Relaxed structures from a DFT study of interstitial Co at the intrinsic stacking fault on (111) in Ge (Fd-3m)

They can include metastable forms and reference structures, such as a clean host or a free molecule. Learned potentials proposed many of the starting structures, and made any amorphous part.

A guest at one site (CoGe192, charge +1, net moment 2 μB), relaxed in r2SCAN:
193
Lattice="12.042 -6.9525 0 0 13.9049 0 0 0 26.2616" pbc="T T T"
Ge 6.02 -3.476 2.439
Ge 10.034 -3.477 2.44
Ge -0.001 0 2.438
Ge 4.013 0 2.439
Ge 8.026 0 2.438
Ge 2.007 3.476 2.439
Ge 6.019 3.476 2.439
Ge 10.033 3.476 2.439
Ge 0 6.952 2.44
Ge 4.013 6.953 2.438
Ge 8.026 6.952 2.439
Ge 2.006 10.429 2.439
Ge 8.028 -4.635 3.252
Ge 2.006 -1.159 3.253
Ge 6.02 -1.159 3.253
Ge 10.034 -1.158 3.252
Ge 0 2.318 3.254
Ge 4.014 2.317 3.254
Ge 8.027 2.318 3.254
Ge 2.007 5.794 3.253
Ge 6.02 5.794 3.253
Ge 10.035 5.794 3.252
Ge -0.001 9.27 3.252
Ge 4.013 9.271 3.253
Ge 8.027 -4.633 5.707
Ge 2.006 -1.158 5.71
Ge 6.02 -1.158 5.71
Ge 10.033 -1.157 5.709
Ge -0.001 2.319 5.71
Ge 4.013 2.319 5.711
Ge 8.026 2.319 5.711
Ge 12.041 2.319 5.707
Ge 2.006 5.796 5.71
Ge 6.02 5.796 5.71
Ge 10.034 5.795 5.709
Ge 4.013 9.272 5.71
Ge 10.034 -5.791 6.521
Ge 4.013 -2.315 6.527
Ge 8.027 -2.317 6.522
Ge 12.041 -2.315 6.524
Ge 2.007 1.16 6.524
Ge 6.02 1.16 6.524
Ge 10.035 1.161 6.522
Ge 4.014 4.638 6.522
Ge 8.028 4.638 6.525
Ge 2.006 8.114 6.522
Ge 6.021 8.114 6.522
Ge -0.001 11.588 6.522
Ge 10.032 -5.791 8.975
Ge 4.012 -2.314 8.984
Ge 8.026 -2.318 8.976
Ge 12.037 -2.312 8.979
Ge 2.004 1.159 8.979
Ge 6.02 1.16 8.979
Ge 10.034 1.162 8.975
Ge 4.012 4.639 8.976
Ge 8.028 4.64 8.98
Ge 12.04 4.634 8.976
Ge 2.004 8.116 8.975
Ge 6.02 8.116 8.975
Ge 6.02 -3.473 9.8
Ge 10.033 -3.475 9.798
Ge 4.013 0.005 9.803
Ge 8.031 0 9.791
Ge 2.005 3.48 9.789
Ge 6.02 3.48 9.792
Ge 10.034 3.478 9.799
Ge -0.001 6.959 9.797
Ge 4.013 6.96 9.789
Ge 8.026 6.959 9.798
Ge 12.037 6.952 9.791
Ge 2.005 10.432 9.8
Ge 6.025 -3.471 12.275
Ge 10.03 -3.476 12.272
Ge 4.014 0.009 12.28
Ge 8.042 -0.003 12.263
Ge 2.004 3.485 12.262
Ge 6.022 3.484 12.265
Ge 10.038 3.477 12.273
Ge 12.028 6.95 12.263
Ge 0 6.965 12.272
Ge 4.014 6.977 12.261
Ge 8.027 6.965 12.272
Ge 2.002 10.433 12.275
Ge 10.035 -5.79 13.107
Ge 4.012 -2.312 13.086
Ge 8.028 -2.314 13.106
Ge 12.038 -2.309 13.077
Ge 1.988 1.165 13.078
Ge 6.038 1.163 13.08
Ge 10.033 1.163 13.107
Ge 8.028 4.643 13.079
Ge 12.04 4.639 13.106
Ge 4.011 4.656 13.067
Ge 2.007 8.117 13.105
Ge 6.019 8.117 13.105
Ge 11.997 -2.264 15.542
Ge 6.142 1.143 15.546
Ge 1.893 1.161 15.545
Ge 4.002 4.666 15.535
Ge 8.058 4.685 15.545
Ge 10.048 -5.793 15.582
Ge 8.029 -2.347 15.58
Ge 10.027 1.163 15.582
Ge 12.037 4.606 15.58
Ge 2.016 8.109 15.58
Ge 6.016 8.113 15.579
Ge 4.009 11.581 15.554
Co 4.014 2.315 16.013
Ge 10.043 -3.483 16.415
Ge 1.882 3.493 16.447
Ge 6.137 3.474 16.448
Ge 10.02 3.473 16.415
Ge 12.012 6.902 16.45
Ge -0.001 6.981 16.417
Ge 4.018 6.954 16.44
Ge 8.03 6.98 16.417
Ge 2.01 10.426 16.418
Ge 6.012 10.43 16.417
Ge 8.071 -0.054 16.452
Ge 4.026 -0.039 16.456
Ge 10.034 -3.479 18.872
Ge 4.015 -0.019 18.909
Ge 8.027 -0.007 18.902
Ge 12.038 -0.001 18.873
Ge 1.986 3.475 18.901
Ge 6.039 3.473 18.902
Ge 10.034 3.474 18.872
Ge 4.014 6.94 18.893
Ge 8.031 6.952 18.873
Ge 2.007 10.42 18.874
Ge 6.018 10.421 18.874
Ge 0.001 13.899 18.9
Ge 12.028 -4.641 19.713
Ge 6.027 -1.176 19.712
Ge 10.04 -1.166 19.701
Ge 4.013 2.314 19.688
Ge 8.042 2.311 19.715
Ge 12.04 2.315 19.693
Ge 1.999 5.795 19.705
Ge 6.029 5.795 19.704
Ge 10.03 5.787 19.7
Ge 4.013 9.265 19.696
Ge 8.028 9.267 19.693
Ge 2.002 12.73 19.71
Ge 12.036 -4.641 22.167
Ge 6.021 -1.166 22.167
Ge 10.037 -1.163 22.159
Ge 4.012 2.318 22.152
Ge 8.032 2.312 22.168
Ge 12.041 2.316 22.152
Ge 2.003 5.793 22.161
Ge 6.023 5.792 22.16
Ge 10.032 5.79 22.158
Ge 4.013 9.265 22.155
Ge 8.027 9.268 22.152
Ge 2.006 12.739 22.165
Ge 8.031 -2.322 22.975
Ge 2.007 1.156 22.971
Ge 6.02 1.156 22.971
Ge 10.04 1.154 22.977
Ge 0 4.631 22.977
Ge 4.014 4.635 22.97
Ge 8.028 4.631 22.977
Ge 12.039 4.631 22.975
Ge 2.005 8.111 22.972
Ge 6.022 8.111 22.972
Ge 10.029 8.106 22.976
Ge 4.014 11.581 22.976
Ge 8.028 -2.32 25.431
Ge 2.007 1.157 25.428
Ge 6.018 1.157 25.428
Ge 10.036 1.156 25.432
Ge -0.001 4.633 25.432
Ge 4.013 4.634 25.428
Ge 8.027 4.633 25.432
Ge 12.04 4.633 25.431
Ge 2.005 8.111 25.429
Ge 6.02 8.11 25.429
Ge 10.032 8.109 25.432
Ge 4.013 11.584 25.432
Ge 6.021 -3.478 26.245
Ge 10.035 -3.478 26.246
Ge -0.001 -0.001 26.243
Ge 4.013 -0.002 26.244
Ge 8.027 -0.001 26.243
Ge 2.008 3.475 26.244
Ge 6.02 3.475 26.244
Ge 10.034 3.474 26.246
Ge 0.001 6.951 26.246
Ge 4.013 6.952 26.242
Ge 8.026 6.951 26.246
Ge 2.006 10.427 26.245

A guest at one site (CoGe192, charge +1, net moment 2 μB), relaxed in r2SCAN:
193
Lattice="12.042 -6.9525 0 0 13.9049 0 0 0 26.2616" pbc="T T T"
Ge 6.018 -3.475 2.433
Ge 10.032 -3.475 2.432
Ge -0.001 0.001 2.431
Ge 4.012 0 2.432
Ge 8.025 0.001 2.431
Ge 12.039 0.001 2.431
Ge 2.004 3.477 2.433
Ge 6.019 3.477 2.432
Ge 10.032 3.477 2.433
Ge 4.012 6.952 2.431
Ge 8.027 6.954 2.432
Ge 2.005 10.429 2.432
Ge 8.026 -4.633 3.247
Ge 12.039 -4.634 3.246
Ge 2.005 -1.158 3.246
Ge 6.019 -1.157 3.249
Ge 10.031 -1.156 3.245
Ge 4.012 2.319 3.245
Ge 8.026 2.318 3.249
Ge 12.039 2.319 3.247
Ge 2.005 5.796 3.246
Ge 6.02 5.796 3.246
Ge 10.035 5.796 3.246
Ge 4.012 9.269 3.245
Ge 8.023 -4.631 5.703
Ge 12.036 -4.633 5.703
Ge 6.018 -1.156 5.707
Ge 10.028 -1.154 5.701
Ge 4.01 2.32 5.701
Ge 8.025 2.318 5.706
Ge 12.037 2.32 5.703
Ge 2.001 5.799 5.702
Ge 6.021 5.797 5.702
Ge 10.036 5.799 5.702
Ge 4.01 9.266 5.702
Ge 2.004 12.745 5.704
Ge 10.029 -5.79 6.52
Ge 8.025 -2.315 6.522
Ge 12.035 -2.313 6.51
Ge 2.003 1.161 6.512
Ge 6.015 1.163 6.523
Ge 10.032 1.161 6.522
Ge 4.011 4.639 6.509
Ge 8.031 4.638 6.512
Ge 12.04 4.637 6.521
Ge 2 8.116 6.52
Ge 6.02 8.114 6.52
Ge 4.012 11.584 6.512
Ge 10.025 -5.788 8.976
Ge 8.021 -2.318 8.978
Ge 12.019 -2.305 8.962
Ge 1.999 1.162 8.967
Ge 6.012 1.164 8.981
Ge 10.032 1.164 8.978
Ge 4.007 4.641 8.962
Ge 8.037 4.646 8.965
Ge 12.039 4.633 8.977
Ge 1.995 8.117 8.975
Ge 6.021 8.115 8.976
Ge 4.008 11.573 8.965
Ge 12.035 -6.948 9.781
Ge 6.017 -3.475 9.804
Ge 10.029 -3.472 9.803
Ge 4.001 -0.013 9.776
Ge 8.021 0.005 9.787
Ge 12.035 0.003 9.803
Ge 1.989 3.49 9.761
Ge 6.024 3.496 9.774
Ge 10.032 3.479 9.804
Ge 4.007 6.959 9.778
Ge 8.024 6.954 9.806
Ge 2.003 10.432 9.806
Ge 3.965 -0.112 12.243
Ge 1.987 3.503 12.231
Ge 6.073 3.576 12.242
Ge 3.986 7.016 12.246
Ge 11.984 6.956 12.249
Ge 10.035 -3.47 12.278
Ge 8.029 0.006 12.258
Ge 12.037 -0.011 12.278
Ge 10.063 3.465 12.278
Ge 8.018 6.939 12.281
Ge 2.007 10.44 12.281
Ge 6.047 10.412 12.279
Co 4.014 2.317 12.699
Ge 8.031 -2.307 13.121
Ge 12.04 -2.324 13.141
Ge 10.034 1.153 13.121
Ge 1.979 8.128 13.12
Ge 6.02 8.1 13.118
Ge 10.006 8.123 13.121
Ge 0.009 11.601 13.118
Ge 1.954 1.059 13.157
Ge 6.04 1.132 13.168
Ge 8.085 4.631 13.15
Ge 4.062 4.747 13.156
Ge 4.04 11.524 13.153
Ge 8.034 -2.321 15.596
Ge 2.003 1.139 15.625
Ge 6.038 1.145 15.638
Ge 10.04 1.154 15.596
Ge 0.006 4.63 15.611
Ge 4.026 4.648 15.623
Ge 8.034 4.63 15.618
Ge 2.009 8.11 15.595
Ge 6.024 8.108 15.593
Ge 10.036 8.108 15.595
Ge 0.003 11.586 15.593
Ge 4.02 11.581 15.621
Ge 6.032 -3.482 16.424
Ge 10.037 -3.482 16.421
Ge 4.019 -0.006 16.437
Ge 8.05 -0.013 16.437
Ge 2.015 3.471 16.418
Ge 6.027 3.473 16.432
Ge 10.044 3.47 16.423
Ge 12.031 6.941 16.434
Ge 0.006 6.952 16.421
Ge 4.018 6.967 16.434
Ge 8.03 6.954 16.422
Ge 2.005 10.425 16.423
Ge 10.037 -3.479 18.877
Ge 4.016 -0.005 18.89
Ge 8.034 -0.005 18.889
Ge 2.012 3.472 18.876
Ge 6.023 3.474 18.887
Ge 10.04 3.472 18.879
Ge 0.002 6.949 18.877
Ge 12.038 6.949 18.887
Ge 4.014 6.956 18.887
Ge 8.029 6.95 18.878
Ge 2.007 10.426 18.879
Ge 6.026 10.424 18.879
Ge 8.032 -4.638 19.696
Ge 6.026 -1.164 19.697
Ge 10.041 -1.163 19.698
Ge 0.002 2.317 19.693
Ge 4.017 2.315 19.698
Ge 8.033 2.316 19.696
Ge 2.009 5.791 19.692
Ge 6.022 5.794 19.695
Ge 10.033 5.789 19.697
Ge 0.003 9.266 19.696
Ge 4.016 9.273 19.697
Ge 2.006 12.743 19.697
Ge 8.03 -4.637 22.152
Ge 6.022 -1.161 22.153
Ge 10.037 -1.161 22.154
Ge 0.001 2.317 22.15
Ge 4.015 2.316 22.154
Ge 8.029 2.316 22.153
Ge 2.007 5.791 22.15
Ge 6.021 5.793 22.152
Ge 10.034 5.791 22.153
Ge 0.001 9.267 22.152
Ge 4.015 9.27 22.154
Ge 2.006 12.744 22.153
Ge 10.037 -5.795 22.966
Ge 4.015 -2.318 22.968
Ge 8.03 -2.319 22.967
Ge 2.008 1.158 22.967
Ge 6.023 1.157 22.966
Ge 10.036 1.157 22.967
Ge 0.002 4.633 22.968
Ge 4.015 4.634 22.967
Ge 8.028 4.634 22.968
Ge 2.009 8.109 22.966
Ge 6.022 8.111 22.967
Ge 0 11.585 22.967
Ge 10.035 -5.794 25.422
Ge 4.013 -2.318 25.424
Ge 8.027 -2.318 25.424
Ge 2.006 1.159 25.423
Ge 6.02 1.158 25.422
Ge 10.034 1.158 25.423
Ge 0 4.634 25.424
Ge 4.013 4.634 25.423
Ge 8.027 4.635 25.424
Ge 12.041 4.634 25.424
Ge 2.006 8.11 25.422
Ge 6.02 8.111 25.423
Ge 6.02 -3.476 26.238
Ge 10.035 -3.476 26.237
Ge 0 0 26.237
Ge 4.014 0 26.238
Ge 8.027 0 26.237
Ge 2.007 3.476 26.238
Ge 6.02 3.476 26.238
Ge 10.034 3.476 26.238
Ge -0.001 6.953 26.237
Ge 4.014 6.952 26.236
Ge 8.028 6.953 26.237
Ge 2.006 10.428 26.237

A guest at one site (CoGe192, charge +1, net moment 2 μB), relaxed in r2SCAN:
193
Lattice="12.042 -6.9525 0 0 13.9049 0 0 0 26.2616" pbc="T T T"
Ge 10.037 -3.474 2.425
Ge 4.011 -0.002 2.432
Ge 8.029 -0.003 2.426
Ge 12.034 0.007 2.418
Ge 2.004 3.475 2.433
Ge 6.044 3.49 2.428
Ge 10.043 3.477 2.425
Ge 4.012 6.955 2.426
Ge 8.033 6.959 2.425
Ge 12.039 6.951 2.428
Ge 2.01 10.43 2.425
Ge 6.023 10.419 2.418
Ge 8.034 -4.631 3.247
Ge 12.04 -4.638 3.246
Ge 6.019 -1.168 3.226
Ge 10.036 -1.158 3.245
Ge 4.038 2.33 3.23
Ge 8.041 2.315 3.242
Ge 1.997 5.797 3.226
Ge 6.026 5.807 3.242
Ge 10.033 5.793 3.247
Ge 0.007 9.273 3.247
Ge 4.015 9.271 3.245
Ge 2.003 12.746 3.246
Ge 8.033 -4.626 5.704
Ge 12.02 -4.644 5.702
Ge 5.989 -1.224 5.679
Ge 10.023 -1.156 5.702
Ge 3.968 2.297 5.688
Ge 8.06 2.313 5.699
Ge 1.93 5.802 5.678
Ge 6.032 5.824 5.699
Ge 10.025 5.789 5.705
Ge 0.01 9.272 5.704
Ge 4.01 9.259 5.703
Ge 1.988 12.733 5.702
Ge 8.024 -2.313 6.532
Ge 12.008 -2.336 6.54
Ge 1.974 1.141 6.529
Ge 6.106 1.068 6.515
Ge 10.059 1.156 6.527
Ge 8.019 4.63 6.534
Ge 12.029 4.631 6.533
Ge 3.974 4.756 6.508
Ge 2.008 8.108 6.532
Ge 6.03 8.133 6.527
Ge 10.024 8.103 6.533
Ge 3.981 11.569 6.54
Co 5.012 2.894 7.773
Ge 10.047 -5.791 8.988
Ge 8.025 -2.315 8.989
Ge 12.015 -2.316 8.994
Ge 6.061 1.032 9.009
Ge 2.017 1.164 8.986
Ge 10.068 1.177 8.981
Ge 3.924 4.728 9.003
Ge 8.061 4.653 8.991
Ge 2.01 8.106 8.989
Ge 6.053 8.129 8.981
Ge 0.01 11.595 8.988
Ge 4.002 11.564 8.994
Ge 6.023 -3.466 9.823
Ge 10.023 -3.48 9.821
Ge 0.011 0.005 9.82
Ge 4.002 -0.032 9.827
Ge 8.105 -0.008 9.848
Ge 1.973 3.481 9.826
Ge 6.068 3.497 9.839
Ge 10.056 3.484 9.823
Ge 0.011 6.948 9.823
Ge 4.046 7.018 9.847
Ge 8.046 6.965 9.823
Ge 1.999 10.419 9.821
Ge 6.019 -3.474 12.297
Ge 10.029 -3.48 12.295
Ge 0 0 12.294
Ge 4.005 -0.011 12.3
Ge 8.041 -0.003 12.316
Ge 1.993 3.474 12.299
Ge 6.003 3.466 12.312
Ge 10.037 3.475 12.295
Ge 0.001 6.95 12.297
Ge 4.018 6.965 12.315
Ge 8.028 6.955 12.295
Ge 2.001 10.425 12.295
Ge 8.026 -2.324 13.128
Ge 12.03 -2.319 13.124
Ge 6.016 1.14 13.117
Ge 2.003 1.156 13.123
Ge 10.042 1.161 13.13
Ge 3.995 4.64 13.117
Ge 8.025 4.633 13.11
Ge 12.039 4.636 13.121
Ge 2.001 8.112 13.127
Ge 6.027 8.116 13.13
Ge 10.035 8.108 13.121
Ge 4.007 11.578 13.124
Ge 10.036 -5.795 15.596
Ge 8.027 -2.319 15.601
Ge 12.039 -2.318 15.598
Ge 2.007 1.159 15.598
Ge 6.02 1.157 15.595
Ge 10.039 1.16 15.603
Ge 4.012 4.635 15.595
Ge 8.024 4.633 15.589
Ge 2.005 8.112 15.6
Ge 6.024 8.113 15.602
Ge -0.001 11.588 15.596
Ge 4.012 11.585 15.598
Ge 6.021 -3.474 16.42
Ge 10.035 -3.478 16.418
Ge 0.001 0 16.416
Ge 4.014 -0.002 16.415
Ge 8.03 0 16.415
Ge 2.005 3.477 16.415
Ge 6.02 3.475 16.412
Ge 10.034 3.479 16.414
Ge 0.002 6.951 16.42
Ge 4.015 6.954 16.415
Ge 8.03 6.95 16.414
Ge 2.005 10.429 16.418
Ge 6.02 -3.476 18.874
Ge 10.034 -3.478 18.872
Ge 0 0 18.871
Ge 4.014 -0.001 18.871
Ge 8.027 0 18.871
Ge 2.006 3.476 18.871
Ge 6.019 3.475 18.868
Ge 10.033 3.478 18.87
Ge 0 6.951 18.874
Ge 4.014 6.952 18.871
Ge 8.028 6.95 18.87
Ge 2.005 10.428 18.872
Ge 2.007 -1.159 19.686
Ge 6.021 -1.158 19.687
Ge 10.035 -1.16 19.686
Ge 0 2.317 19.686
Ge 4.013 2.317 19.685
Ge 8.027 2.318 19.684
Ge 12.04 2.318 19.685
Ge 2.008 5.793 19.687
Ge 6.021 5.792 19.684
Ge 10.036 5.794 19.687
Ge 4.013 9.27 19.686
Ge 8.027 9.268 19.685
Ge 2.007 -1.159 22.143
Ge 6.021 -1.158 22.144
Ge 10.035 -1.16 22.144
Ge 0 2.318 22.143
Ge 4.013 2.317 22.143
Ge 8.026 2.318 22.142
Ge 12.041 2.318 22.143
Ge 2.008 5.793 22.144
Ge 6.021 5.792 22.142
Ge 10.036 5.794 22.144
Ge 4.013 9.27 22.144
Ge 8.027 9.269 22.143
Ge 10.036 -5.793 22.958
Ge 4.015 -2.316 22.959
Ge 8.029 -2.318 22.958
Ge 2.007 1.159 22.958
Ge 6.021 1.16 22.96
Ge 10.033 1.159 22.956
Ge 0.002 4.635 22.96
Ge 4.015 4.634 22.96
Ge 8.029 4.636 22.958
Ge 2.007 8.112 22.958
Ge 6.021 8.109 22.956
Ge 0.001 11.588 22.958
Ge 10.036 -5.793 25.414
Ge 4.015 -2.316 25.417
Ge 8.028 -2.319 25.414
Ge 2.005 1.158 25.414
Ge 6.021 1.16 25.417
Ge 10.032 1.16 25.411
Ge 0.002 4.635 25.418
Ge 4.015 4.635 25.418
Ge 8.031 4.637 25.416
Ge 2.006 8.112 25.414
Ge 6.02 8.108 25.412
Ge 0.001 11.588 25.414
Ge 10.037 -3.475 26.23
Ge -0.001 -0.001 26.232
Ge 4.013 0.004 26.233
Ge 8.028 -0.001 26.23
Ge 12.039 0.003 26.225
Ge 2.01 3.473 26.234
Ge 6.025 3.478 26.231
Ge 10.038 3.476 26.23
Ge 4.013 6.953 26.231
Ge 8.029 6.955 26.23
Ge 2.009 10.43 26.23
Ge 6.022 10.425 26.225
